Calculated properties

r2SCAN meta-GGA gives ScZrCu2 (P4/mmm) a formation enthalpy of -0.2 eV/atom. r2SCAN meta-GGA gives La12Ru3In2 (I4/mmm) a formation enthalpy of -0.3 eV/atom.